Computed values

Calculations on the reaction O-TaCl4* + H → O-TaCl3* + HCl (ligand's removal by a hydrogen atom; following O-H* + TaCl5 → O-TaCl4* + HCl; the grafted Ta is bonded to one O and one OH of the surface) on SiO$_2$(101) (α-cristobalite, 4.9 single silanols/nm²) (in-plane supercell area of 1.63 nm²) with r2SCAN+rVV10 yield a ZPVE correction to ΔE‡ referenced to the adsorbed reactants of 0.01 eV, a ZPE correction to the TS energy (relative to separated reactants) of 0.03 eV and a change in zero-point energy from isolated reactants to isolated products of 0.14 eV.
Calculations on the etch step (*Si)GeI3 + HCl(g) → *SiH + GeI3Cl(g) (HCl breaking the last Ge-Si back bond) on Si(111) whose top-layer Si atoms each carry one H (surface area of 1.15 nm² per cell) with r2SCAN+rVV10 yield a ZPE correction to E$_a$ (from the adsorbed state) of -0.10 eV, a ZPE correction to the transition-state energy (vs. separated reactants) of -0.07 eV, a ZPE correction to the adsorption energy before reaction of 0.03 eV and a zero-point vibrational energy correction to the overall reaction energy, separated reactants to separated products of 0.05 eV.